PBEsol+SOC run on W2La2O9 (P-1), P replacing O (site 7 of 9), 1 of 18 replaced finished: net spin magnetic moment per cell = 0.998 μ_B, maximum site-projected spin moment = 0.318 μ_B, magnitude of the largest atomic orbital magnetic moment = 0.003 μ_B
r²SCAN run on La2MgGeO6 (R-3), Pb replacing La, 1 of 6 replaced finished: net spin magnetic moment per cell = 1 μ_B, maximum site-projected spin moment = 0.207 μ_B
N12 run on AlN, Li replacing Al, 1 of 36 replaced finished: net spin magnetic moment per cell = 2 μ_B, maximum site-projected spin moment = 0.396 μ_B
mBEEF run on Cs2Au2SnS4 (C2/c), Ga substituting for Sn, 1 in 4 finished: net spin magnetic moment per cell = 1.004 μ_B, maximum site-projected spin moment = 0.283 μ_B
WC run on Al4PAsSb2 (R3m), neutral Al-on-Sb antisite (site 2 of 2), 32-atom cell (remark: doubtful) finished: net spin magnetic moment per cell = 0.000 μ_B
GGA-PBEsol run on RhCs4O4 (I4/m), F replacing O, 1 of 16 replaced (remark: not the ground state; doubtful: two programs disagree under PBEsol) finished: net spin magnetic moment per cell = 9 μ_B
r2SCAN+rVV10 run on CaF2 (Fm-3m), Zr substituting for Ca, 1 in 8 finished: net spin magnetic moment per cell = 2 μ_B, maximum site-projected spin moment = 1.110 μ_B
N12 run on rutile-type NiF2, In replacing Ni, 1 of 8 replaced (remark: doubtful: the moment doesn't fit the electron count, so bands are partly filled on this k-mesh) finished: net spin magnetic moment per cell = 1.513 μ_B, maximum site-projected spin moment = 1.538 μ_B
rVV10 run on SnBr2 (P6_3/m), neutral native Br interstitial, calculated in a cell of 36 atoms finished: net spin magnetic moment per cell = 1 μ_B, maximum site-projected spin moment = 0.256 μ_B
vdW-DF2 run on Mg2SiO4 (P-3m1), Ag replacing Si, 1 of 4 replaced finished: net spin magnetic moment per cell = 0.999 μ_B, maximum site-projected spin moment = 0.543 μ_B
LDA run on Mo4WS8Se2 (Cm), Re replacing Mo (site 3 of 4), 1 of 12 replaced (remark: doubtful) finished: net spin magnetic moment per cell = 0.432 μ_B, maximum site-projected spin moment = 0.149 μ_B
Hartree-Fock run on trirutile VTa2O6, Si replacing O (site 1 of 2), 1 of 24 replaced (remark: not the ground state) finished: net spin magnetic moment per cell = 10 μ_B, maximum site-projected spin moment = 2.523 μ_B
PBEsol+D3 run on Al2Bi2SrO7 (R32), Si replacing Al, 1 of 8 replaced (remark: doubtful) finished: net spin magnetic moment per cell = 0.500 μ_B, maximum site-projected spin moment = 0.077 μ_B
r²SCAN run on Cd5B3O9Cl (Cm), neutral vacancy on the B sublattice (site 2 of 2), calculated in a cell of 36 atoms finished: net spin magnetic moment per cell = 1 μ_B, maximum site-projected spin moment = 0.384 μ_B
GGA-PBEsol run on ThBaK2S4 (P2/m), Sb replacing S (next to 2 Ba, 3 K and 1 Th), 1 of 16 replaced finished: net spin magnetic moment per cell = 1 μ_B, maximum site-projected spin moment = 0.495 μ_B
GGA-PBEsol run on In4Ga2PAs5 (Pmm2), neutral As vacancy (site 5 of 5), 24-atom cell (remark: doubtful) finished: net spin magnetic moment per cell = 0.399 μ_B, maximum site-projected spin moment = 0.036 μ_B